First-principles data

r²SCAN predicts that InZr2S4 (P2/m) has a least plasma energy over polarisations of 1.44 eV, a ratio of the second-greatest to the greatest of the three principal plasma energies of 0.86, a share of sunlight that a flat surface absorbs of 70 %, a transmittance of daylight through a film 10 nm thick of 59 %, a plasmonic quality −ε1/ε2 at 633 nm of 0.00 and a reflectance at 633 nm of 24 %.
r²SCAN gives Zr6Sn2O (P4/mnc) a width of the hyperbolic range of photon energy of 0.00 eV, a chroma C* of 3, a lightness L* of 75.4, a redness a* of 2, a yellowness b* of 2 and a least plasma energy over polarisations of 2.20 eV.